Calculations on Cd₈Zn₄Se₅S₃Te₄ (P1, #1) with PBE+D3 yield a hole eff. mass (directional harmonic avg.) of 0.239 m0.